According to HSE06, polar orthorhombic (Pca21) ZrO2 with La on 6.25% of the cation sites, Al on 6.25% of the cation sites and compensating vacancies on 3.12% of the O sites (stress-free, one quasi-random Zr28La2Al2O62 cell, single domain, axis 1 the long one and 3 along the polarization as counted from fluorite) (remark: not checked against measurements; the polar phase is strongly distorted) has an elastic constant C44 of 60 GPa, an elastic constant C55 of 43 GPa and an elastic constant C66 of 76 GPa. At the r2SCAN+rVV10 level, WCl5 adsorbed on amorphous SiO2 film surface with an areal OH density of 4.1/nm² (1.45 nm² supercell) (remark: one patch of a glass that a learned potential made; the slab has a lower form) shows a Δμ_z of the cell on adsorption, with z along the outward normal and positive meaning positive end outward of -0.20 e Å, an adsorption-energy ZPE correction of 0.01 eV and an entropy change on adsorption (harmonic approximation, 250 °C, 1 bar) of -195 J/(mol K). At the CCSD(T)//ωB97X-D3(BJ) level, the gas-phase dissociative electron attachment e⁻ + SnH3(OiPr) → SnH3⁻ + OiPr (remark: not checked against measurements) shows a thermodynamic threshold (T = 0 K) of 1.56 eV. At the HSE06 level, Sn on Hf's site next to a vacancy of O in monoclinic HfO2 (space group P21/c) (charge +1, spin 1/2, on the O site with 3 Hf at a mean 2.08 Å, about C1 symmetry, nucleus: Hf with 6 O at 2.01 to 2.21 Å, 3.38 Å from the atom with the most spin) (remark: this charge is never the stable one) shows a site spin magnetisation (Voronoi-cell integration) of 0.031 electrons, a PAW-sphere p spin population of the atom of 0.001 electrons and a N_d↑ − N_d↓ in the atom's PAW sphere of 0.004 electrons. According to HSE06 + one-dimensional multiphonon theory, the Pd_Ga defect in Ga1 N1 (total magnetization (μB): 3 for q = 0, 2 for q = -1) (remark: other routes probably dominate; such values missed their lab check badly, and real capture can be far faster) has a hole trapping cross-section at room temperature, direct multiphonon mechanism, trap charge -1 before capture of 3.4e-23 cm², a hole trapping cross-section at 150 K, direct multiphonon mechanism, trap charge -1 before capture of 1.3e-23 cm², a hole trapping cross-section at 450 K, direct multiphonon mechanism, trap charge -1 before capture of 2e-22 cm², a hole capture coefficient C_p at room temperature by direct multiphonon capture, initial charge state -1 of 3.5e-16 cm³/s and an E_a of the hole-capture cross-section σ_p(T) around 300 K (initial charge state q = -1) of 0.08 eV. According to HSE06 on r2SCAN geometries, an O atom (bonded to 1 In and 2 Ga at 1.85 to 2.15 Å) in amorphous indium-gallium oxide (1:1 In:Ga) (quenched structure 3, no defects) (remark: such values missed their lab check; a learned potential made the glass) has a C_Q (e²qQ/h) of ¹⁷O of 4.22 MHz. According to r²SCAN, Si on Al's site in wurtzite AlN (space group P63mc) (charge +1, C3v symmetry) has a mean separation of the defect's silicon atom from 4 neighbouring nitrogen atoms of 1.779 Å and a net spin magnetic moment of 0 μ_B. According to HSE06, an O vacancy with added N near the interface of amorphous HfO2 on amorphous InGa3Zn2O8 (0.7 Å into the amorphous InGa3Zn2O8 from interface 1) (remark: one site in one model) has a total spin magnetization in charge state -1 of 0.00 μ_B, a d_min of the N atom (bond to Ga, q = -1) of 1.884 Å and an IAO charge of the N atom, charge state -1 of -1.18 e.